According to GW (G0W0@r2SCAN), orthorhombic arsenic trisulfide [Pnma, #62] has a calculated lowest direct bandgap of 1.829 eV. As measured, As2S3 (phase not stated) has a smallest direct gap of 2.9 eV (single crystal, optical absorption and reflectivity).